DFT results

| Formula | Symmetry | Case | Theory | Remark | Result | observed |
|---|---|---|---|---|---|---|
| Al2 Ga1 In1 O6(001) surface | C2/c, no. 15 | 10.4 Å thick | DFT-r2SCAN | - | electron affinity 4.95 eV | - |
| Ag8 Au2 In1(001) surface | C2/m, no. 12 | 12.5 Å thick | DFT-HSE06 | - | WF 4.11 eV | - |
| Co4 Ni5(100) surface | I4/mmm, no. 139 | 7.4 Å thick | SOGGA | - | magnetic moment per atom 1.14 μB per atom | - |
| CoPt6Ni5 | P4/mmm | neutral Pt vacancy (next to 2 Co, 6 Ni and 4 Pt), 48-atom cell | SOGGA | - | DOS within ~0.4 eV of E$_{F}$ 1.439 states/eV per atom; spin polarisation of the electronic states near the Fermi level -41.36 %; net spin magnetic moment per cell 30.38 μB; maximum local spin moment 1.992 μB | - |
| Fe1 Pt1(100) surface | C2/m, no. 12 | 17.3 Å thick | DFT-PBEsol | - | magnetic moment per atom 1.64 μB per atom | - |
| Y6RhZn5 | C2/m | - | DFT-HSE06 | - | DOS within ~0.4 eV of E$_{F}$ 0.529 states/eV per atom | - |
| Magnéli phase Ti$_{4}$O$_{7}$ | - | - | DFT-r2SCAN | - | DOS within ~0.4 eV of E$_{F}$ 0.488 states/eV per atom; spin polarisation of the electronic states near the Fermi level 30.61 %; maximum local spin moment 0.390 μB | - |
| Pd5 Sn1(110) surface | Cmme, no. 67 | 4.5 Å thick | DFT-HSE06 | - | DOS within ~0.2 eV of E$_{F}$ 0.501 states/eV per atom | - |
| Cr1 Ta12(10$\bar{1}$1) surface | R$\bar{3}$m, no. 166 | 13.8 Å thick | rMS-RPBEl | doubtful: it includes the strain energy of another functional's geometry | specific surface energy 2.50 J m-2 | - |
| As2 B5 P2 Sb1 | Imm2, no. 44 | substitutional C impurity at the B site (C$_\text{B}$) (next to 2 As and 2 Sb), 1/25 substitution | DFT-r2SCAN | - | calculated largest energy gap near the Fermi level 0.727 eV; calculated energy gap between occupied and unoccupied states 0.000 eV | - |
| Sr3SiO5 | P4/ncc | Ir substituting for Sr (6-fold site), 1 in 12 | DFT-r2SCAN | - | substitution energy E$_{sub}$ 7.73 eV | - |
| S8 Ta1 V2 W1 | P3m1, no. 156 | neutral vacant S site (Va$_\text{S}$) (site 4 of 8), 36-atom simulation cell, with respect to the elemental phases | rev-vdW-DF2 | - | formation energy 3.52 eV | - |
| Si1 Ta1 V1(100) surface | P4/nmm, no. 129 | 12.3 Å thick | DFT-r2SCAN | - | DOS within ~0.2 eV of E$_{F}$ 0.676 states/eV per atom | - |
| Au1 Ba1 Pd2(11$\bar{2}$0) surface | R$\bar{3}$m, no. 166 | 11.6 Å thick | r2SCAN+SOC | - | WF 3.57 eV | - |
| Pd2 Sn3(0001) surface | P6$_{3}$/mmc, no. 194 | 19.5 Å thick | DFT-r2SCAN | - | specific surface energy 0.88 J m-2 | - |
| Nb1 S6 Se4 Sn4 | P3m1, no. 156 | substitutional Bi impurity at the Se site (Bi$_\text{Se}$) (site 3 of 4), 1/12 substitution | HSE06+D3(BJ) | doubtful: the cells may differ in a second way, such as a distortion that only some of them made, so their differences needn't come from the stated change | DOS within ~0.4 eV of E$_{F}$ 0.110 states/eV per atom | - |
| Ge1 Mg1 P2 | P$\bar{4}$m2, no. 115 | substitutional Sb impurity at the P site (Sb$_\text{P}$), 1/16 substitution | mBJ | - | calculated largest energy gap near the Fermi level 0.530 eV; calculated energy gap between occupied and unoccupied states 0.530 eV | undoped Ge1 Mg1 P2 (sphalerite, F-43m): band gap 2.0 eV |
| Mg2Pd3Si | R-3m | Ge substituting for Si, 1 in 4 | PET-OMat-S (machine-learned potential) | - | substitution energy E$_{sub}$ 0.38 eV | - |
| Ga2 In6 Se5 Te3 | P3m1, no. 156 | neutral vacant Se site (Va$_\text{Se}$) (site 4 of 5), 48-atom simulation cell, with respect to the elemental phases | rVV10 | - | formation energy 2.27 eV | - |
| Fe1 Ni4 Pd2 Pt1 | Pmmm, no. 47 | neutral Pt-on-Pd antisite defect (Pt$_\text{Pd}$), supercell size: 32 atoms | DFT-r2SCAN | - | DOS within ~0.4 eV of E$_{F}$ 0.910 states/eV per atom; spin polarisation of the electronic states near the Fermi level -61.24 %; net spin magnetic moment per cell 29.23 μB; maximum local spin moment 3.250 μB | - |
| Al1 Ge3 Rh4 Y2 | P$\bar{4}$m2, no. 115 | substitutional Au impurity at the Rh site (Au$_\text{Rh}$) (site 1 of 3), 25% Au-doped | BEEF-vdW | - | DOS within ~0.4 eV of E$_{F}$ 0.645 states/eV per atom | - |
| Ga1 Ge1 La1 Rh2 | I4mm, no. 107 | neutral vacant La site (Va$_\text{La}$), supercell size: 25 atoms | DFT-r2SCAN | - | DOS within ~0.4 eV of E$_{F}$ 0.446 states/eV per atom | - |
| Hf3 N7 Ti1 Zr3 | I4mm, no. 107 | substitutional C impurity at the N site (C$_\text{N}$) (site 5 of 7), 14.3% C-doped | DFT-r2SCAN | - | lattice parameter a 3.209 Å; lattice constant c 31.75 Å; mean dopant–neighbour distance over the 6 closest atoms 2.275 Å; ΔV$_{atom}$/V$_{atom}$ 1.107 % | - |
| C1 Ge1 Si1 Sn1(010) surface | Pmm2, no. 25 | 13.2 Å thick | DFT-PBEsol | - | DOS within ~0.2 eV of E$_{F}$ 0.210 states/eV per atom | - |